Computed values

Crystal & Space group & Method & Long-wavelength refractive index & ε_inf & n at 589 nm & Δn (long-wavelength limit) & Birefringence at a wavelength of 589 nm & Abbe number \\
\hline
Mg2CrO2(BO3) & #55 & r²SCAN+U shifted to the HSE06 gap & 1.80 & 3.23 & 1.82 & 0.046 & 0.052 & 48 \\